Within PBE, Al2W3Ta3 in R32 is found to have a near-Fermi-level density of states (DOS, window half-width ≈ 0.2 eV) of 0.857 states/eV per atom.
Rb in Im-3m was studied in optB88-vdW, where its near-Fermi-level density of states (DOS, window half-width ≈ 0.2 eV) equals 0.797 states/eV per atom and its average v_F equals 7.615 10⁵ m/s.
Within r²SCAN, Cu3Ni in P4/mmm is found to have a near-Fermi-level density of states (DOS, window half-width ≈ 0.2 eV) of 0.514 states/eV per atom, an average v_F of 5.443 10⁵ m/s, a direction-averaged ω_p of 6.575 eV, an in-plane Drude plasma frequency of 6.608 eV, a free-carrier plasma energy in the c direction of 6.508 eV and a mean ρ_0 × λ over crystal directions of 7.108 10⁻¹⁶ Ω m².
As measured, Au (Fm-3m) has a plasma energy of 9 eV. gold in Fm-3m was studied in PBE, where its near-Fermi-level density of states (DOS, window half-width ≈ 0.2 eV) equals 0.291 states/eV per atom, its average v_F equals 13.27 10⁵ m/s, its direction-averaged ω_p equals 8.751 eV and its mean ρ_0 × λ over crystal directions equals 8.659 10⁻¹⁶ Ω m².